Computed values

Mg2In2Se5 (C2) was studied in r2SCAN+rVV10, where its formation energy equals -1.0 eV atom⁻¹. Cs2NaGdBr6 (Fm-3m) was studied in r2SCAN+rVV10 (remark: the magnetic order is undecided), where its net magnetic moment μ equals 0.7 Bohr magnetons per atom. MgMnS2 (P-6m2, No. 187) was studied in r2SCAN+rVV10, where its net magnetic moment μ equals 0.0 Bohr magnetons per atom. triclinic FeVO4 was studied in HSE, where its calculated band gap equals 3.6 eV. When it is measured, the optical gap is 2.1 eV.